Relaxed structures from a DFT study of interstitial Ge near the interface of HfO2/SiO2 on Si0.75Ge0.25(001) strained to Si

They can include metastable forms and reference structures, such as a clean host or a free molecule. Learned potentials proposed many of the starting structures, and made any amorphous part.

A periodic cell (Ge23H4Hf33O130Si100, charge +1, net moment 1 μB), relaxed in r2SCAN:
290
Lattice="10.8885 0 0 0 10.8885 0 1.0626 -0.3853 38.1647" pbc="T T T"
O 2.793 2.675 0.126
Si 3.984 3.786 0.241
O 8.242 8.107 0.16
Si 9.429 9.217 0.241
Si 1.532 1.665 0.318
Si 3.874 9.218 0.294
Si 7.165 6.914 0.372
Si 7.461 1.753 0.489
Si 9.097 3.518 0.499
Si 1.757 6.87 0.453
Si 5.616 2.695 1.62
Si 0.123 8.084 1.626
Ge 5.488 8.063 1.597
Ge 2.717 10.838 1.562
Si 8.443 -0.006 1.658
Ge 8.237 5.327 1.746
Si 3.014 5.408 1.711
Ge 10.897 2.674 1.771
Si 4.224 1.28 2.928
Ge 6.919 9.532 2.941
Ge 1.486 4.113 3.029
Si 9.703 6.707 3.027
Si 1.439 9.459 3.041
Si 6.849 4.022 3.144
Si 4.279 6.73 3.146
Si 9.701 1.229 3.194
Si 5.544 -0.036 4.383
Ge 2.87 2.641 4.379
Si 8.285 2.654 4.445
Si 2.855 8.131 4.406
Ge 8.296 8.098 4.377
Si 0.132 5.424 4.471
Si 5.595 5.397 4.544
Si 0.179 10.788 4.518
Si 1.525 1.3 5.839
Si 6.912 1.298 5.756
Si 4.195 4.027 5.796
Si 9.668 4.025 5.811
Si 1.503 6.78 5.774
Si 4.226 9.484 5.794
Si 9.656 9.453 5.792
Si 6.969 6.762 5.858
Ge 8.288 -0.055 7.164
Si 2.91 -0.021 7.197
Ge 5.557 2.651 7.164
Si 11.041 2.674 7.193
Ge 2.848 5.411 7.184
Si 8.352 5.414 7.201
Si 5.594 8.135 7.199
Ge 11.003 8.086 7.188
Si 9.677 1.31 8.544
Si 4.239 1.312 8.608
Si 1.487 4.047 8.576
Ge 6.941 4.058 8.557
Si 9.668 6.742 8.623
Si 4.257 6.757 8.563
Ge 1.508 9.504 8.556
Si 6.949 9.478 8.588
Si 10.983 -0.053 9.935
Si 2.9 2.74 9.928
Si 5.639 -0.023 9.963
Ge 8.307 2.646 9.978
Si 5.581 5.414 9.97
Si 11.047 5.399 9.978
Ge 2.907 8.12 9.979
Si 8.311 8.133 9.97
Si 1.505 1.34 11.148
Si 9.652 4.064 11.304
Si 6.936 6.778 11.307
Si 4.321 9.507 11.306
Si 6.953 1.292 11.422
Si 4.262 4.062 11.381
Si 1.514 6.758 11.352
Si 9.647 9.494 11.375
Ge 2.91 0.057 12.54
Ge 11.016 2.61 12.572
Ge 8.288 5.428 12.725
Si 2.937 5.491 12.727
Si 11.055 8.14 12.707
Si 8.295 -0.069 12.825
Si 5.62 2.688 12.789
Ge 5.64 8.145 12.777
Ge 1.522 4.031 13.897
Si 1.6 9.552 13.907
Si 4.246 1.286 14.095
Si 9.73 1.273 14.088
Si 9.705 6.808 14.093
Si 6.94 4.059 14.189
Si 4.194 6.87 14.21
Ge 6.995 9.481 14.371
Si 0.512 0.144 15.339
Si 2.608 2.475 15.256
Si 8.681 2.931 15.343
Si 10.889 5.178 15.252
Si 3.22 8.732 15.385
Si 5.019 10.381 15.427
Si 5.804 5.725 15.479
Si 8.227 7.796 15.654
O 1.532 1.351 15.759
O 9.786 4.068 15.802
O 7.039 6.711 15.896
H 0.78 5.792 16.347
O 3.054 3.294 16.578
O 8.162 2.16 16.679
O 11.165 10.217 16.741
H 5.264 -0.074 16.832
O 5.077 5.403 16.896
O 2.449 8.621 16.853
O 8.883 8.046 17.135
Si 1.256 9.339 17.721
O 6.489 3.568 18.032
Si 2.594 3.358 18.134
Si 7.857 2.712 18.175
O 1.071 3.957 18.235
O 10.02 5.883 18.157
Si 5.312 4.645 18.302
Si 9.772 7.469 18.382
O 11.204 8.218 18.401
O 2.692 1.866 18.717
O 9.237 3.444 18.656
O 3.83 4.187 18.81
Si 10.507 4.472 18.821
O 1.948 10.244 18.863
O 7.425 1.503 19.124
O 5.949 5.576 19.46
Si 2.074 0.749 19.694
O 8.993 7.723 19.802
O 0.583 1.297 20.05
O 6.692 10.071 20.138
Si 7.549 0.549 20.409
O 10.743 4.739 20.382
O 9.149 0.28 20.574
O 2.945 0.577 21.034
Si 6.412 5.202 20.973
Si 10.403 1.053 21.214
O 7.859 4.545 21.226
Si 9.219 8.005 21.392
Hf 6.025 8.813 21.481
O 5.316 4.166 21.606
O 6.416 6.677 21.669
O 10.4 8.965 21.715
O 7.106 1.228 21.795
O 3.289 5.77 21.833
Hf 9.737 4.481 22
O 4.173 8.246 22.046
O 10.05 2.437 22.056
O 9.348 6.598 22.245
O 7.886 8.593 22.224
O 2.877 3.158 22.326
O 1.576 7.707 22.308
Si 3.921 4.375 22.362
O 11.052 0.297 22.493
Si 3.04 7.198 22.534
O 5.41 10.306 22.723
Hf 3.174 1.051 22.946
O 11.321 4.838 23.301
Hf 0.716 9.25 23.272
O 2.603 9.97 23.443
Hf 7.609 6.662 23.501
Hf 6.604 0.88 23.68
O 4.933 1.992 23.719
O 1.616 1.833 23.893
O 3.873 4.608 24.022
O 6.495 5.032 23.982
Hf 10.463 1.564 24.119
O 8.889 4.891 24.111
O 8.438 2.012 24.158
O 3.377 7.222 24.208
O 5.907 7.642 24.195
Hf 1.867 3.851 24.333
Hf 4.465 9.217 24.273
O 11.494 7.851 24.812
Hf 10.468 6.058 24.891
O 8.771 7.483 24.938
O 10.662 10.625 24.883
O 6.255 10.181 25.028
O 3.746 0.372 25.18
Hf 7.535 3.635 25.169
Hf 5.065 5.949 25.15
O 11.031 3.108 25.416
O 1.417 5.509 25.624
O 6.607 1.706 25.687
Hf 4.567 2.246 25.847
O 2.743 3.047 26.069
O 5.619 4.041 26.102
Hf 2.189 7.349 26.17
O 3.744 8.809 26.174
O 6.742 6.304 26.471
O 3.8 6.062 26.687
O 8.646 9.804 26.673
O 9.832 6.037 26.769
Hf 6.868 -0.193 26.88
Hf 8.348 7.617 26.926
Hf 10.562 10.465 26.937
O 1.48 0.822 26.985
O 1.306 9.157 27.006
Hf 3.044 10.522 27.024
O 8.032 3.797 27.058
O 9.955 1.497 27.174
Hf 0.982 2.767 27.325
O 4.704 0.955 27.482
O 6.523 8.853 27.642
Hf 6.546 4.962 28.049
O 1.987 6.959 28.232
O 10.008 7.974 28.193
O 7.3 1.186 28.315
O 10.42 3.962 28.362
Hf 8.913 2.538 28.514
O 2.268 3.874 28.5
O 4.931 3.754 28.646
Hf 3.427 5.541 28.689
O 8.061 6.209 28.708
Hf 9.996 5.899 28.922
O 5.288 6.454 29.006
O 2.779 9.788 28.983
O 10.657 10.377 29.018
Hf 0.863 8.551 29.13
Hf 5.639 1.938 29.335
O 0.959 1.924 29.482
Hf 5.877 8.391 29.479
O 7.33 3.491 29.554
O 5.472 10.554 29.755
O 3.76 1.578 30.024
O 11.132 6.97 30.286
O 9.31 1.907 30.418
Hf 2.381 3.032 30.365
O 7.529 8.331 30.423
O 2.923 5.218 30.589
Hf 3.654 10.45 30.588
Hf 10.932 0.531 30.722
O 9.564 4.702 30.915
O 4.461 8.526 30.914
O 0.947 9.397 31.038
O 5.893 2.481 31.391
Hf 7.97 3.228 31.538
O 1.949 0.954 31.724
O 1.095 3.733 31.829
Si 7.811 8.422 32.01
Si 10.611 4.54 32.126
O 3.572 3.453 32.205
O 7.027 4.872 32.196
O 9.253 7.859 32.343
Hf 11.25 7.915 32.321
O 9.915 0.096 32.411
O 7.499 9.935 32.472
Si 4.864 2.617 32.657
Hf 2.549 5.23 32.674
O 2.466 7.258 32.653
O 6.572 7.535 32.705
O 3.213 9.878 32.652
O 7.845 1.7 32.788
O 11.278 5.85 32.793
Hf 4.261 8.07 32.925
O 4.261 1.148 33.024
Si 8.446 0.237 33.066
Si 2.761 0.483 33.079
O 9.786 3.594 33.21
Si 6.435 5.939 33.209
O 4.772 6.002 33.263
O 5.44 3.301 34.029
O 11.23 8.756 34.129
O 1.941 0.698 34.423
O 2.357 4.966 34.649
O 7.325 5.851 34.569
O 8.314 0.053 34.692
O 4.491 8.507 34.801
Si 9.997 3.39 34.864
O 11.491 2.775 35.218
O 8.77 2.511 35.416
O 9.728 4.88 35.427
O 9.333 7.442 35.43
O 3.481 2.439 35.503
Si 5.099 2.727 35.528
Si 10.824 8.117 35.538
Si 1.947 1.858 35.561
Si 8.575 6.026 35.59
Si 7.817 1.214 35.693
O 6.202 1.524 35.67
Si 2.374 6.083 35.816
O 1.006 6.952 35.866
Ge 4.639 7.059 35.891
O 5.378 3.719 36.809
O 10.86 9.14 36.837
O 1.827 1.165 37.029
O 7.914 5.896 37.074
O 8.13 0.729 37.199
H 5.534 9.409 37.229
H 10.663 3.565 37.349
O 2.39 5.499 37.377
O 3.766 7.727 37.951

A periodic cell (Ge23H4Hf33O130Si100), relaxed in r2SCAN:
290
Lattice="10.8885 0 0 0 10.8885 0 1.0626 -0.3853 38.1647" pbc="T T T"
O 2.8 2.669 0.115
O 8.243 8.106 0.15
Si 1.538 1.663 0.33
Si 3.989 3.782 0.252
Si 3.876 9.224 0.31
Si 9.434 9.211 0.253
Si 7.168 6.912 0.38
Si 7.467 1.751 0.505
Si 9.098 3.518 0.512
Si 1.761 6.872 0.461
Si 5.619 2.691 1.627
Si 0.126 8.078 1.635
Ge 5.49 8.061 1.598
Ge 2.717 10.839 1.573
Si 8.45 -0.011 1.664
Si 3.021 5.408 1.712
Ge 10.903 2.674 1.773
Ge 8.238 5.331 1.754
Si 4.227 1.278 2.942
Ge 1.492 4.113 3.038
Si 9.706 6.705 3.043
Ge 6.924 9.528 2.95
Si 1.442 9.456 3.051
Si 9.709 1.227 3.2
Si 6.854 4.019 3.151
Si 4.286 6.727 3.152
Si 5.55 -0.039 4.384
Ge 2.874 2.641 4.381
Si 8.291 2.65 4.447
Si 2.861 8.128 4.41
Ge 8.3 8.096 4.381
Si 0.142 5.423 4.474
Si 5.6 5.395 4.549
Si 0.183 10.786 4.524
Si 1.531 1.299 5.846
Si 6.918 1.296 5.763
Si 4.198 4.026 5.804
Si 9.675 4.024 5.816
Si 1.509 6.779 5.784
Si 4.232 9.482 5.801
Si 9.66 9.451 5.802
Si 6.974 6.761 5.867
Ge 8.294 -0.055 7.164
Si 2.915 -0.023 7.198
Ge 5.561 2.649 7.162
Si 11.046 2.672 7.195
Ge 2.855 5.412 7.185
Si 8.359 5.411 7.203
Si 5.599 8.132 7.202
Ge 11.009 8.084 7.188
Si 4.246 1.311 8.612
Si 9.683 1.309 8.552
Si 1.493 4.046 8.579
Ge 6.946 4.056 8.561
Si 9.675 6.74 8.628
Si 4.261 6.756 8.572
Ge 1.514 9.503 8.563
Si 6.955 9.478 8.592
Si 10.991 -0.054 9.932
Si 2.906 2.739 9.926
Si 5.645 -0.025 9.962
Ge 8.313 2.647 9.973
Si 5.588 5.412 9.966
Si 11.053 5.396 9.979
Ge 2.913 8.119 9.978
Si 8.317 8.132 9.969
Si 1.511 1.34 11.152
Si 9.658 4.061 11.308
Si 6.941 6.776 11.309
Si 4.326 9.508 11.31
Si 6.961 1.292 11.422
Si 4.269 4.062 11.381
Si 1.52 6.757 11.355
Si 9.654 9.493 11.377
Ge 2.918 0.058 12.532
Ge 11.021 2.61 12.564
Ge 8.296 5.429 12.715
Si 2.944 5.489 12.726
Si 11.062 8.14 12.705
Si 8.303 -0.069 12.822
Si 5.626 2.686 12.786
Ge 5.644 8.143 12.769
Ge 1.53 4.025 13.899
Si 1.609 9.554 13.907
Si 4.253 1.284 14.094
Si 9.738 1.274 14.089
Si 9.711 6.806 14.093
Si 6.949 4.059 14.186
Si 4.203 6.866 14.211
Ge 7.002 9.478 14.369
Si 2.618 2.469 15.25
Si 10.894 5.175 15.244
Si 0.52 0.145 15.332
Si 8.687 2.933 15.335
Si 3.23 8.729 15.377
Si 5.024 10.375 15.421
Si 5.814 5.723 15.471
Si 8.231 7.794 15.645
O 1.543 1.348 15.769
O 9.791 4.068 15.811
O 7.044 6.709 15.907
H 0.781 5.788 16.343
O 3.066 3.286 16.58
O 8.166 2.165 16.679
O 11.171 10.22 16.742
H 5.262 -0.08 16.828
O 5.092 5.391 16.895
O 2.458 8.621 16.853
O 8.888 8.043 17.135
Si 1.264 9.339 17.711
Si 2.605 3.355 18.129
O 6.497 3.56 18.061
Si 7.87 2.708 18.174
O 1.081 3.953 18.241
O 10.029 5.883 18.168
Si 5.319 4.642 18.3
Si 9.78 7.471 18.375
O 11.211 8.221 18.403
O 2.701 1.867 18.728
O 9.247 3.439 18.665
O 3.838 4.185 18.813
Si 10.517 4.469 18.819
O 1.954 10.24 18.865
O 7.45 1.492 19.124
O 5.95 5.578 19.464
Si 2.08 0.743 19.691
O 9.004 7.724 19.804
O 0.589 1.29 20.054
O 6.701 10.066 20.143
Si 7.559 0.545 20.411
O 10.753 4.73 20.385
O 9.156 0.269 20.594
O 2.949 0.571 21.037
Si 6.418 5.196 20.972
Si 10.414 1.046 21.22
O 7.865 4.541 21.231
Si 9.226 7.998 21.392
Hf 6.034 8.805 21.48
O 5.324 4.16 21.61
O 6.422 6.669 21.674
O 10.405 8.959 21.73
O 7.108 1.226 21.795
O 3.295 5.764 21.837
Hf 9.746 4.475 21.998
O 10.06 2.43 22.064
O 4.182 8.241 22.051
O 9.356 6.591 22.247
O 7.893 8.584 22.227
O 2.884 3.153 22.329
O 1.584 7.701 22.314
Si 3.928 4.37 22.364
O 11.068 0.292 22.499
Si 3.048 7.192 22.539
O 5.421 10.296 22.725
Hf 3.18 1.044 22.946
O 11.329 4.83 23.305
Hf 0.724 9.244 23.28
O 2.613 9.963 23.448
Hf 7.617 6.653 23.502
Hf 6.612 0.874 23.68
O 4.939 1.983 23.721
O 1.626 1.827 23.899
O 3.881 4.602 24.024
O 6.504 5.024 23.985
Hf 10.473 1.558 24.125
O 8.897 4.885 24.116
O 8.446 2.003 24.162
O 3.386 7.215 24.212
O 5.916 7.634 24.201
Hf 1.876 3.844 24.337
Hf 4.475 9.21 24.277
O 11.503 7.845 24.818
Hf 10.475 6.052 24.895
O 8.778 7.476 24.941
O 10.671 10.618 24.888
O 6.265 10.174 25.031
O 3.756 0.363 25.186
Hf 7.542 3.628 25.173
Hf 5.073 5.941 25.155
O 11.041 3.1 25.422
O 1.425 5.502 25.628
O 6.615 1.699 25.688
Hf 4.575 2.235 25.85
O 2.753 3.04 26.073
O 5.627 4.032 26.104
Hf 2.2 7.341 26.177
O 3.753 8.802 26.178
O 6.751 6.296 26.475
O 3.809 6.054 26.69
O 8.654 9.798 26.677
O 9.841 6.031 26.773
Hf 6.875 -0.2 26.885
Hf 8.356 7.609 26.931
Hf 10.571 10.457 26.944
O 1.491 0.814 26.988
O 1.317 9.149 27.012
Hf 3.054 10.513 27.032
O 8.041 3.791 27.061
O 9.964 1.489 27.178
Hf 0.993 2.758 27.334
O 4.716 0.946 27.484
O 6.531 8.848 27.648
Hf 6.556 4.954 28.055
O 2.002 6.955 28.237
O 10.016 7.969 28.196
O 7.31 1.181 28.315
O 10.43 3.956 28.363
Hf 8.924 2.531 28.52
O 2.279 3.867 28.502
O 4.943 3.748 28.648
Hf 3.438 5.532 28.699
O 8.07 6.204 28.71
Hf 10.006 5.891 28.93
O 5.3 6.447 29.011
O 2.79 9.784 28.992
O 10.667 10.371 29.021
Hf 0.871 8.543 29.139
Hf 5.65 1.931 29.344
O 0.969 1.919 29.482
Hf 5.887 8.385 29.489
O 7.342 3.486 29.557
O 5.487 10.555 29.761
O 3.77 1.574 30.024
O 11.145 6.958 30.284
O 9.321 1.901 30.419
Hf 2.39 3.029 30.374
O 7.539 8.324 30.429
O 2.934 5.204 30.59
Hf 3.668 10.446 30.598
Hf 10.943 0.525 30.73
O 9.576 4.697 30.913
O 4.477 8.528 30.922
O 0.946 9.39 31.042
O 5.901 2.478 31.394
Hf 7.981 3.223 31.548
O 1.957 0.949 31.725
O 1.102 3.724 31.834
Si 7.824 8.41 32.018
Si 10.619 4.534 32.13
O 3.58 3.442 32.21
O 7.037 4.866 32.196
O 9.267 7.845 32.339
Hf 11.266 7.91 32.34
O 9.926 0.098 32.416
O 7.517 9.924 32.477
O 3.209 9.868 32.65
Si 4.873 2.607 32.663
Hf 2.561 5.222 32.698
O 2.472 7.249 32.658
O 6.586 7.525 32.71
O 7.85 1.689 32.784
O 11.285 5.843 32.796
Hf 4.272 8.061 32.947
O 4.271 1.132 33.011
Si 8.457 0.23 33.075
Si 2.767 0.473 33.083
O 9.789 3.587 33.207
Si 6.445 5.929 33.216
O 4.782 5.991 33.254
O 5.45 3.289 34.032
O 11.228 8.759 34.134
O 1.95 0.692 34.425
O 7.341 5.835 34.568
O 8.323 0.051 34.698
O 2.372 4.966 34.655
O 4.511 8.516 34.796
Si 10.006 3.385 34.867
O 11.5 2.766 35.21
O 8.774 2.506 35.408
O 9.741 4.876 35.421
O 9.34 7.436 35.426
O 3.491 2.431 35.494
Si 5.108 2.721 35.538
Si 10.833 8.11 35.548
Si 1.956 1.852 35.568
Si 8.586 6.019 35.599
Si 7.825 1.21 35.704
O 6.211 1.516 35.669
Si 2.41 6.103 35.819
O 1.015 6.943 35.845
Ge 4.672 7.069 35.929
O 5.386 3.713 36.813
O 10.871 9.13 36.844
O 1.836 1.161 37.032
O 7.932 5.882 37.079
O 8.143 0.731 37.206
H 5.536 9.424 37.25
H 10.654 3.55 37.353
O 2.391 5.508 37.38
O 3.766 7.737 37.956

A periodic cell (Ge23H4Hf33O130Si100, charge +2), relaxed in HSE06:
290
Lattice="10.8885 0 0 0 10.8885 0 1.0626 -0.3853 38.1647" pbc="T T T"
O 2.83 2.758 0.092
O 8.292 8.148 0.127
Si 4.032 3.85 0.24
Si 9.431 9.305 0.212
Si 1.576 1.753 0.345
Si 7.211 6.976 0.414
Si 1.917 7.058 0.437
Si 4.093 9.452 0.427
Si 7.48 1.806 0.504
Si 9.122 3.565 0.506
Ge 2.778 0.092 1.614
Si 5.661 2.778 1.628
Si 0.173 8.18 1.551
Si 8.488 0.064 1.661
Si 3.055 5.485 1.686
Ge 5.602 8.157 1.689
Ge 10.934 2.751 1.782
Ge 8.293 5.385 1.754
Si 4.298 1.384 2.977
Ge 1.532 4.19 3.035
Si 9.787 6.774 3
Si 1.51 9.51 3.021
Ge 7.023 9.618 3.012
Si 9.755 1.287 3.196
Si 6.902 4.089 3.154
Si 4.319 6.796 3.154
Si 5.605 0.04 4.404
Ge 2.925 2.732 4.39
Si 8.336 2.711 4.44
Si 2.904 8.192 4.41
Ge 8.396 8.155 4.383
Si 0.239 -0.046 4.501
Si 0.192 5.504 4.465
Si 5.643 5.46 4.542
Si 1.578 1.362 5.828
Si 6.97 1.37 5.772
Si 4.248 4.103 5.812
Si 9.719 4.091 5.797
Si 1.554 6.849 5.783
Si 7.028 6.826 5.848
Si 9.733 9.516 5.804
Si 4.277 9.55 5.795
Si 2.957 0.042 7.186
Ge 8.347 0.006 7.154
Ge 5.605 2.715 7.163
Si 11.086 2.732 7.173
Ge 2.897 5.481 7.183
Si 8.4 5.47 7.187
Ge 11.061 8.146 7.196
Si 5.648 8.194 7.183
Si 9.73 1.371 8.54
Si 4.285 1.369 8.602
Si 1.532 4.101 8.561
Ge 6.991 4.119 8.556
Si 4.31 6.82 8.56
Si 9.713 6.794 8.614
Si 7 9.535 8.574
Ge 1.564 9.567 8.561
Si 5.684 0.027 9.941
Si 11.027 0.002 9.919
Si 2.941 2.794 9.907
Si 8.353 8.184 9.949
Ge 8.351 2.699 9.961
Si 11.089 5.445 9.957
Si 5.624 5.469 9.953
Ge 2.958 8.175 9.969
Si 1.546 1.396 11.132
Si 9.696 4.115 11.29
Si 1.554 6.804 11.332
Si 6.976 6.832 11.288
Si 4.371 9.562 11.296
Si 6.993 1.34 11.404
Si 4.301 4.113 11.36
Si 9.687 9.543 11.356
Ge 2.954 0.109 12.505
Ge 11.049 2.655 12.543
Si 2.975 5.537 12.702
Ge 8.328 5.481 12.689
Si 11.088 8.18 12.679
Si 8.329 -0.027 12.799
Si 5.652 2.731 12.76
Ge 5.68 8.19 12.753
Ge 1.558 4.073 13.873
Si 1.642 9.593 13.866
Si 4.283 1.329 14.073
Si 9.762 1.314 14.061
Si 6.978 4.105 14.146
Si 9.735 6.853 14.073
Si 4.234 6.909 14.185
Ge 7.03 9.522 14.351
Si 2.634 2.501 15.219
Si 10.909 5.211 15.218
Si 0.544 0.175 15.288
Si 8.702 2.971 15.301
Si 3.255 8.766 15.339
Si 5.841 5.755 15.441
Si 5.047 10.414 15.391
Si 8.248 7.832 15.626
O 1.562 1.376 15.719
O 9.805 4.102 15.77
O 7.061 6.748 15.873
H 0.783 5.815 16.328
O 8.158 2.204 16.636
O 3.057 3.306 16.56
O 11.191 10.242 16.69
H 5.284 -0.045 16.799
O 2.473 8.643 16.806
O 5.13 5.39 16.859
O 8.894 8.07 17.12
Si 1.277 9.358 17.658
Si 7.861 2.712 18.139
Si 2.588 3.384 18.102
O 6.467 3.529 18.067
O 1.067 3.98 18.219
O 10.04 5.912 18.153
Si 5.312 4.638 18.265
Si 9.793 7.498 18.35
O 11.221 8.252 18.364
O 9.222 3.473 18.626
O 2.671 1.905 18.72
O 3.822 4.215 18.776
Si 10.501 4.487 18.784
O 1.966 10.26 18.812
O 7.488 1.481 19.091
O 5.941 5.564 19.44
Si 2.058 0.754 19.645
O 9.027 7.737 19.79
O 11.444 1.259 20.021
O 6.673 10.066 20.115
Si 7.537 0.539 20.382
O 10.715 4.715 20.36
O 9.124 0.239 20.613
Si 6.37 5.176 20.95
O 2.918 0.58 20.998
Si 10.394 1.02 21.193
O 7.814 4.537 21.254
Si 9.197 7.976 21.382
Hf 5.998 8.781 21.419
O 5.271 4.147 21.588
O 6.353 6.643 21.663
O 7.061 1.214 21.765
O 3.247 5.759 21.832
O 10.342 8.945 21.793
O 10.033 2.401 22.046
Hf 9.709 4.455 21.959
O 4.161 8.228 22.08
O 9.323 6.565 22.235
O 7.837 8.533 22.186
O 2.834 3.153 22.32
Si 3.882 4.364 22.343
O 1.56 7.709 22.308
O 11.07 0.282 22.475
Si 3.015 7.184 22.535
O 5.431 10.241 22.711
Hf 3.117 1.038 22.896
O 11.271 4.802 23.299
Hf 0.705 9.24 23.279
O 2.604 9.967 23.439
Hf 7.564 6.611 23.462
Hf 6.572 0.846 23.641
O 4.876 1.921 23.71
O 1.587 1.824 23.883
O 3.842 4.582 24.006
O 6.461 4.988 23.996
Hf 10.436 1.547 24.075
O 8.848 4.855 24.105
O 8.402 1.977 24.153
O 3.338 7.193 24.212
O 5.877 7.583 24.218
Hf 1.839 3.833 24.316
Hf 4.454 9.177 24.256
O 11.459 7.834 24.817
Hf 10.422 6.034 24.858
O 8.718 7.43 24.923
O 10.646 10.622 24.884
O 6.22 10.15 25.026
Hf 5.033 5.906 25.147
O 3.71 0.334 25.24
Hf 7.505 3.599 25.165
O 10.995 3.063 25.407
O 1.365 5.483 25.607
O 6.565 1.67 25.669
Hf 4.525 2.19 25.832
O 2.704 3.015 26.053
O 5.585 4.002 26.117
Hf 2.149 7.317 26.151
O 3.704 8.77 26.172
O 6.69 6.271 26.497
O 3.746 6.017 26.677
O 9.778 5.992 26.748
O 8.624 9.761 26.66
Hf 6.855 -0.228 26.859
Hf 8.307 7.569 26.905
Hf 10.54 10.431 26.924
O 1.458 0.778 27.033
O 1.28 9.122 27.029
Hf 3.029 10.476 27.043
O 7.981 3.744 27.073
O 9.932 1.453 27.203
Hf 0.931 2.718 27.28
O 4.68 0.928 27.512
O 6.509 8.84 27.688
Hf 6.504 4.913 28.042
O 1.924 6.893 28.225
O 9.975 7.919 28.175
O 7.25 1.129 28.334
O 10.384 3.902 28.36
Hf 8.868 2.49 28.523
O 2.221 3.794 28.491
Hf 3.372 5.477 28.639
O 4.886 3.702 28.665
O 8.023 6.156 28.704
Hf 9.954 5.852 28.874
O 5.206 6.416 29.003
O 2.769 9.703 29.024
O 10.619 10.316 29.032
Hf 0.825 8.501 29.117
Hf 5.586 1.887 29.328
Hf 5.787 8.346 29.481
O 0.923 1.851 29.562
O 7.281 3.438 29.563
O 5.379 10.453 29.816
O 3.723 1.495 30.061
Hf 2.356 2.963 30.34
O 11.048 6.931 30.282
O 9.254 1.846 30.427
O 7.379 8.234 30.508
O 2.881 5.137 30.56
Hf 10.877 0.465 30.735
Hf 3.577 10.379 30.652
O 9.531 4.613 30.923
O 4.392 8.431 31.023
O 0.923 9.329 31.048
O 5.848 2.47 31.404
Hf 7.922 3.201 31.532
O 1.97 0.777 31.782
O 1.068 3.663 31.826
Si 10.576 4.461 32.125
Si 7.709 8.415 32.069
O 3.512 3.378 32.227
O 7.071 4.897 32.232
Hf 11.137 7.84 32.268
O 9.864 0.053 32.441
O 9.157 7.849 32.371
O 2.408 7.194 32.504
O 7.436 9.94 32.494
Hf 2.491 5.15 32.584
Si 4.832 2.581 32.672
O 7.814 1.693 32.803
O 11.243 5.785 32.762
O 6.494 7.569 32.869
Hf 4.128 7.941 32.927
O 3.278 9.798 32.914
Si 8.4 0.23 33.088
O 4.257 1.111 33.071
Si 2.769 0.433 33.169
O 9.788 3.554 33.248
O 4.747 5.944 33.181
Si 6.402 5.917 33.233
O 5.421 3.298 34.019
O 11.238 8.631 34.115
O 1.932 0.727 34.482
O 2.381 5.18 34.599
O 8.245 0.048 34.715
O 7.208 5.848 34.654
Si 9.987 3.394 34.896
O 11.509 2.84 35.246
O 3.538 7.515 35.162
O 8.788 2.483 35.441
O 9.652 4.882 35.438
O 9.268 7.44 35.417
O 3.469 2.514 35.5
Si 5.094 2.768 35.537
Si 10.74 8.138 35.547
Si 1.949 1.906 35.6
Si 8.511 6.028 35.624
Si 2.34 6.395 35.601
Si 7.799 1.222 35.727
O 6.186 1.56 35.697
O 11.814 6.984 36.011
Ge 4.874 6.959 36.422
O 5.395 3.795 36.786
O 10.791 9.219 36.78
O 1.862 1.214 37.059
O 3.029 5.945 37.052
O 7.869 5.971 37.116
O 8.107 0.752 37.231
H 5.735 9.505 37.28
H 10.685 3.61 37.352
O 4.034 7.897 37.987
